DFT results

[r2SCAN] monoclinic ordered Si2.5Ge0.5SnC (Cm, No. 8): mean distance from Ge to its 4 nearest neighbours = 2.433 Å, mean distance from C to its 4 nearest neighbours = 2.115 Å
[r2SCAN] Sn3SiGe (Imma): mean distance from Ge to its 4 nearest neighbours = 2.590 Å
[r2SCAN] monoclinic GeC7 (Cm, No. 8): mean distance from Ge to its 4 nearest neighbours = 1.827 Å, mean distance from C to its 4 nearest neighbours = 1.654 Å
[HSE06] Cd4SiGe3P4As4 (P1): mean distance from Ge to its 4 nearest neighbours = 2.386 Å
[HSE06] monoclinic SnGe2Se6 (C2/c, No. 15): mean distance from Ge to its 4 nearest neighbours = 2.368 Å
[r2SCAN] Ge3Si3N8 (Cc): mean distance from Ge to its 4 nearest neighbours = 1.829 Å
[HSE06] monoclinic ordered Sn0.25Si0.5Ge0.25Se2 (C2, No. 5): mean distance from Ge to its 4 nearest neighbours = 2.380 Å, mean distance from Si to its 4 nearest neighbours = 2.277 Å
[r2SCAN] orthorhombic ordered SrPdSi0.5Ge2.5 (Amm2, No. 38): mean distance from Ge to its 4 nearest neighbours = 2.607 Å
[r2SCAN] SnGe (C2/m): mean distance from Ge to its 4 nearest neighbours = 2.589 Å
[HSE06] Sn3Si2GeN8 (Cm): mean distance from Ge to its 4 nearest neighbours = 1.990 Å, mean distance from Si to its 4 nearest neighbours = 1.886 Å
[r2SCAN] monoclinic Cu4TiGeSe6 (Cm, No. 8): mean distance from Ge to its 4 nearest neighbours = 2.414 Å, mean distance from Ti to its 4 nearest neighbours = 2.436 Å
[HSE06+D3] GeSSe (P21/c): mean distance from Ge to its 4 nearest neighbours = 2.291 Å
[r2SCAN] monoclinic Si2GeO6 (C2, No. 5) (remark: doubtful: two programs disagree under PBEsol): mean distance from Ge to its 4 nearest neighbours = 1.737 Å
[HSE06] triclinic ordered CdSi0.75Ge0.25PAs (P1, No. 1): mean distance from Ge to its 4 nearest neighbours = 2.380 Å
[r2SCAN] orthorhombic ordered Sn0.6Si0.1Ge0.3 (Imm2, No. 44): mean distance from Ge to its 4 nearest neighbours = 2.605 Å
[r2SCAN] monoclinic ordered ZnSi0.75Ge0.25As2 (C2, No. 5): mean distance from Ge to its 4 nearest neighbours = 2.499 Å, mean distance from Si to its 4 nearest neighbours = 2.391 Å
[r2SCAN] monoclinic SnPb3GeSi (Cm, No. 8): mean distance from Ge to its 4 nearest neighbours = 2.669 Å, mean distance from Pb to its 4 nearest neighbours = 2.873 Å
[r2SCAN] monoclinic Pb3GeSi14C2 (Pm, No. 6): mean distance from Ge to its 4 nearest neighbours = 2.244 Å, mean distance from Pb to its 4 nearest neighbours = 2.562 Å
[HSE06+D3] Si3GeS4Se4 (P1): mean distance from Ge to its 4 nearest neighbours = 2.290 Å
[r2SCAN] triclinic ordered CdSi0.5Ge0.5P0.5As1.5 (P1, No. 1): mean distance from Ge to its 4 nearest neighbours = 2.419 Å
[r2SCAN] orthorhombic ordered Si0.125Ge0.875 (Amm2, No. 38): mean distance from Ge to its 4 nearest neighbours = 2.453 Å
[HSE06] triclinic ordered Sr2Si0.25Ge0.75O4 (P1, No. 1): mean distance from Ge to its 4 nearest neighbours = 1.753 Å
[r2SCAN+D3(BJ)] triclinic ordered Si0.75Ge0.25S2 (P1, No. 1): mean distance from Ge to its 4 nearest neighbours = 2.222 Å
[PBEsol] monoclinic ordered Sn0.5Ge0.5Si2N4 (Pm, No. 6): mean distance from Ge to its 4 nearest neighbours = 1.863 Å, mean distance from Sn to its 4 nearest neighbours = 1.979 Å